First-principles data

| compound | system | theory | remark | Ti 2p3/2 BE (vs. E$_{F}$, one-point calibration to experiment) [eV] |
|---|---|---|---|---|
| (111) face of TiN with a full O adlayer, one-third H-capped, occupying the positions of the missing next N layer | surface Ti atom (bonded to 2 O and 3 N, and to O of the adsorbate; 1.1 Å below the adsorbate-free surface's top heavy atom; one of 3 alike) beside reacted butanal (turned into C4H9O2 (with OH from the slab, on Ti)), coverage = 1.08/nm2 | PBEsol ΔSCF on r2SCAN+rVV10 geometries | its lab check passed, but had no case like this; an idealized termination; its calibration, in a metal, may not carry over; other products may be lower | 454.98 |
| bare C54-TiSi2(001) | surface Ti atom (bonded to 7 Si, and to C of the adsorbate; level with the adsorbate-free surface's top heavy atom) beside intact adsorbed SiMe3(NHSiMe3), coverage 0.64 per nm² | RPBE ΔSCF on r2SCAN+rVV10 geometries | its lab check passed, but had no case like this; the thin slab distorts; the surface is metastable, as it has a lower form; its calibration, in a metal, may not carry over; a bond of the surface opens | 453.91 |